At the r²SCAN+rVV10 level, the etch step (*Si)SiH(OH)2 + H(g) → *Si• + SiH2(OH)2(g) (H• breaking the last Si-Si back bond) on Si(111), with one H on each top Si atom (1.15 nm² cell) shows a ZPE correction to the reaction energy (separated reactants → separated products) of 0.19 eV.
According to r²SCAN+rVV10, the reaction CH3* + H* → CH4(g) (recombinative desorption) at two neighbouring rebonded atoms at a step's foot (Ge-CH3 and Ge-H) on otherwise H-terminated Si(001)-(2×1) with rebonded SB steps (4.73 nm² cell) (remark: a state with two lone dangling bonds may have a lower, spin-polarized form) has a zero-point energy correction to the reaction energy to the separated products of 0.01 eV.